Compound; Symmetry; System; Method; Remark; Result
Hf2NbS12V5; P1, no. 1; -; DFT-HSE06; -; "maximum zone-centre vibrational frequency of the computational cell 433.9 cm-1; formation energy referenced to the R-3 phases of HfNb3S6 and HfV3S6 1.530 meV/atom"
AlAs4Ga3Mg4O4; P1, no. 1; -; DFT-PBEsol; -; "maximum zone-centre vibrational frequency of the computational cell 588.4 cm-1; formation energy referenced to the Pca21 phases of MgGaAsO and MgAlAsO 0.583 meV/atom; directionally averaged hole effective mass (harmonic mean) 1.737 m_e"
AlGaInSb3; Cc, no. 9; -; DFT-PBEsol; -; maximum zone-centre vibrational frequency of the computational cell 308.7 cm-1
Hg2TeS; P-4m2; -; DFT-PBEsol; -; "maximum zone-centre vibrational frequency of the computational cell 236.0 cm-1; formation energy referenced to the F-43m phases of HgTe and HgS 31.09 meV/atom"
Hg2SSe3Zn2; C2, no. 5; -; DFT-HSE06; -; "maximum zone-centre vibrational frequency of the computational cell 293.0 cm-1; formation energy referenced to the I-42d phases of HgZnS2 and HgZnSe2 3.485 meV/atom"
BiSbS2Te; P2/m; -; vdW-DF2; -; maximum zone-centre vibrational frequency of the computational cell 218.1 cm-1
ZrGe; Pnma; -; PET-MAD-S 1.6 (machine-learned potential); -; maximum zone-centre vibrational frequency of the computational cell 237.3 cm-1
Ge4HfTa4Ti3; I4mm, no. 107; -; PET-OMAD-S (machine-learned potential); -; "maximum zone-centre vibrational frequency of the computational cell 259.0 cm-1; formation energy referenced to the P4/nmm phases of HfTaGe and TiTaGe 7.946 meV/atom"
A15 Fe; -; -; SevenNet-l3i5 (machine-learned potential); -; maximum zone-centre vibrational frequency of the computational cell 213.1 cm-1
Mg3ZnTe4; Pmm2; -; DFT-HSE06; -; maximum zone-centre vibrational frequency of the computational cell 279.4 cm-1
La2NaO3S3Ta; Pc, no. 7; -; DFT-r2SCAN; -; maximum zone-centre vibrational frequency of the computational cell 650.0 cm-1
Br2Cl2Li2Zn; Cmm2, no. 35; -; DFT-r2SCAN; -; "maximum zone-centre vibrational frequency of the computational cell 369.2 cm-1; formation energy referenced to the P-42m phases of Li2ZnBr4 and Li2ZnCl4 0.444 meV/atom"
AlCaNbO6Sr; F-43m, no. 216; -; DFT-HSE06; -; maximum zone-centre vibrational frequency of the computational cell 890.0 cm-1
CaN2Nb2O4Sr; I4mm, no. 107; -; SevenNet-l3i5 (machine-learned potential); -; maximum zone-centre vibrational frequency of the computational cell 896.2 cm-1
Cu2HgSeSnTe3; Cm, no. 8; -; DFT-PBEsol; -; "maximum zone-centre vibrational frequency of the computational cell 201.0 cm-1; formation energy referenced to the I-42m phases of Cu2HgSnTe4 and Cu2HgSnSe4 6.607 meV/atom"
BiSbSr2Zn; Cmc21, no. 36; -; DFT-r2SCAN; doubtful: a reported test of magnetic order or of stability may not show what is said of it; maximum zone-centre vibrational frequency of the computational cell 160.5 cm-1
CuPt4; Fmmm, no. 69; -; MACE-MPA-0 (machine-learned potential); -; maximum zone-centre vibrational frequency of the computational cell 203.6 cm-1
As4CdGe2Sn; I-4, no. 82; -; PET-OMat-S (machine-learned potential); doubtful: it relaxed to a cell whose proportions differ from the given one's by over 8%; "maximum zone-centre vibrational frequency of the computational cell 215.5 cm-1; formation energy referenced to the I-42d phases of CdGeAs2 and SnGeAs2 8.907 meV/atom"
Ba2GeO4; Pnma, no. 62; -; SevenNet-0 (machine-learned potential); -; maximum zone-centre vibrational frequency of the computational cell 703.7 cm-1
GeSe; Pmmn, no. 59; -; r2SCAN+rVV10; -; maximum zone-centre vibrational frequency of the computational cell 130.7 cm-1
HgPbS2; C2/m, no. 12; -; rVV10; -; maximum zone-centre vibrational frequency of the computational cell 225.8 cm-1
HfO2; Pa-3, no. 205; at the lattice parameters of PtO2; PET-MAD-S 1.6 (machine-learned potential); -; maximum zone-centre vibrational frequency of the computational cell 833.4 cm-1
AsB2P; Cm, no. 8; -; DFT-PBEsol; -; "maximum zone-centre vibrational frequency of the computational cell 768.0 cm-1; formation energy referenced to the P63mc phases of BP and BAs 14.42 meV/atom"
LaSe3Y; Fdd2, no. 43; -; DFT-HSE06; -; "maximum zone-centre vibrational frequency of the computational cell 218.8 cm-1; formation energy referenced to the Fddd phases of La2Se3 and Y2Se3 19.24 meV/atom"
Sn; Fmmm; -; SevenNet-0 (machine-learned potential); -; maximum zone-centre vibrational frequency of the computational cell 63.59 cm-1
AgBr; P42/mnm, no. 136; -; DFT-PBEsol; -; maximum zone-centre vibrational frequency of the computational cell 154.6 cm-1
AlBa2MgZn; Cm, no. 8; -; PET-OMat-S (machine-learned potential); -; "maximum zone-centre vibrational frequency of the computational cell 269.8 cm-1; formation energy referenced to the Immm phases of Ba2Zn2Al and Ba2Mg2Al 10.78 meV/atom"
Pt3YZr2; P4/mmm, no. 123; -; PET-MAD-S 1.6 (machine-learned potential); -; maximum zone-centre vibrational frequency of the computational cell 186.2 cm-1
GaAl3P2NAs; Pm; -; PET-OMAD-S (machine-learned potential); -; "maximum zone-centre vibrational frequency of the computational cell 603.1 cm-1; formation energy referenced to the Pm phases of GaAl3N3As and GaAl3P3As 99.26 meV/atom"
AlGaRh2Y; Fmm2, no. 42; -; PET-MAD-S 1.6 (machine-learned potential); -; "maximum zone-centre vibrational frequency of the computational cell 364.3 cm-1; formation energy referenced to the I4/mmm phases of YRh2Ga2 and YRh2Al2 -5.871 meV/atom"
Si6CSn4Ge; P1; -; DFT-r2SCAN; -; "maximum zone-centre vibrational frequency of the computational cell 632.5 cm-1; formation energy referenced to the C2 phases of Si6CGe5 and Si6CSn5 24.85 meV/atom"
In3PSe4Zn; P1, no. 1; -; DFT-PBEsol; -; maximum zone-centre vibrational frequency of the computational cell 329.2 cm-1